Computed values

Rb$_4$NaVWO$_4$F$_8$ (No. 25), (011) slab | r2SCAN+rVV10 | γ$_{surf}$ 0.36 J/m2
LaY10AcN12 (P4mm) | r²SCAN | percentage of total facet area from the dominant form in the equilibrium morphology 62 % | elongation of the Wulff shape 1 | ΔE$_f$ (5 nm particle) -1.744 eV/atom
Zn$_2$Pt$_3$O$_8$ (No. 212) | r²SCAN | density 9.19 g cm⁻³ | formation energy ΔE$_{cp}$ relative to the most competing phases 80 meV/atom | atomisation energy per atom 4.16 eV/atom
CaMn$_2$As$_2$ (No. 164) | HSE06 | computed min. direct gap 2.14 eV
GdLuO$_3$ (No. 62) | r²SCAN | V/N 13.8 Å^3/atom
Cs2PtGeO4 (P42/n) | HSEsol | computed band-gap energy 0.76 eV
Lu$_9$Zr$_{10}$N$_{20}$ (No. 166) | r²SCAN | net magnetic moment μ 0.00 Bohr magnetons per atom
BiMo2O7F (P-1) | r2SCAN+rVV10 | compression modulus 52 GPa
Mg$_{10}$(CN$_2$)$_9$BrCl (No. 156) | r2SCAN+rVV10 | heat of formation -0.86 eV/atom
Al$_{23}$O$_7$ (No. 12) | r2SCAN+rVV10 | density 2.88 g cm⁻³ | formation energy ΔE$_{cp}$ relative to the most competing phases 81 meV/atom | atomisation energy per atom 4.77 eV/atom | density of states at the Fermi level 0.22 per eV per atom
Sc$_2$ZrB$_5$ (No. 63) | r²SCAN (remark: the magnetic order is undecided) | net magnetic moment μ 0.04 Bohr magnetons per atom
Na$_4$Cu$_6$Cd$_2$As$_4$S$_{13}$ (No. 121) | HSE06 | computed min. direct gap 2.41 eV | density 3.52 g cm⁻³ | formation energy ΔE$_{cp}$ relative to the most competing phases 30 meV/atom